Relaxed structures from a DFT study of the gas-phase protolysis Ta(CH3)3Cl2 + HCl → Ta(CH3)2Cl3 + CH4

They can include metastable forms and fragments. Learned potentials proposed many of the starting structures.

The reactants' complex (3 C, 3 Cl, 10 H and 1 Ta atoms, singlet), relaxed in ωB97X-D3(BJ):
17
pbc="F F F"
Ta -0.246 0.313 -0.104
C 1.819 0.866 -0.075
H 1.872 1.967 -0.156
H 2.329 0.436 -0.953
H 2.347 0.547 0.835
C -1.696 1.67 0.69
H -2.087 2.376 -0.056
H -2.534 1.088 1.111
H -1.236 2.238 1.518
C -0.901 -1.554 -0.912
H -1.916 -1.404 -1.323
H -0.24 -1.85 -1.745
H -0.93 -2.368 -0.174
Cl -0.433 1.248 -2.216
Cl -0.082 -0.616 2.049
Cl 2.328 -2.735 0.289
H 1.607 -2.222 1.223
